Calculations on Sb2S2Se (R-3m) with DFT-LDA yield a conduction-band effective mass of 0.18 m0.
Calculations on Pt2P3N (P2_1) with rSCAN yield a conduction-band effective mass of 0.44 m0.
With hybrid DFT (HSE06), we obtain for Ag2ScBSe4 (I-4) a conduction-band effective mass of 1.02 m0.
Calculations on Ag2SnGeBr6 (R3) with DFT (r2SCAN) yield a conduction-band effective mass of 0.89 m0.
Calculations on ordered InTe0.25S0.75 (Pm) with DFT (r2SCAN) yield a conduction-band effective mass of 0.35 m0.
Calculations on RbLiGeF6 (P312) with SCAN+rVV10 yield a conduction-band effective mass of 0.67 m0.
With r2SCAN+D3(BJ), we obtain for CaAgSeI (R-3m) a conduction-band effective mass of 0.35 m0.
With DFT-LDA, we obtain for CsH2I (Pmmn) a conduction-band effective mass of 0.65 m0.
With TASK, we obtain for K2LiSb (F-43m) a conduction-band effective mass of 0.24 m0.
Calculations on the sodium magnesium tin bromide Na2MgSnBr6 (R3) with vdW-DF (remark: doubtful) yield a conduction-band effective mass of 0.90 m0.
With DFT-LDA, we obtain for ordered In1.5Ga0.5S2Te (Cm) a conduction-band effective mass of 0.20 m0.
With r2SCAN+SOC, we obtain for YTlGeCl6 (P312) (remark: doubtful) a conduction-band effective mass of 1.35 m0.